| Compound | Symmetry | Functional | Result |
|---|---|---|---|
| Mn2FeTi3(PO4)6 | R3 | HSE06 | atomic volume 12.4 Å^3/atom |
| Li3V5O10 | P-1 | r2SCAN+U | heat of formation -2.45 eV atom⁻¹ |